{"compound": "TiV2", "space_group": "P6/mmm", "method": "r2SCAN meta-GGA", "volume [Å³ per atom]": 14.7}
{"compound": "Bi2OSe2", "space_group": "P4/nmm, no. 129", "method": "r²SCAN+rVV10", "volume [Å³ per atom]": 23.9}
{"compound": "Ni2O3", "space_group": "C2/m, no. 12", "method": "r²SCAN+U", "volume [Å³ per atom]": 9.9}
{"compound": "YAgO2", "space_group": "R-3m", "method": "r2SCAN meta-GGA", "volume [Å³ per atom]": 14.2}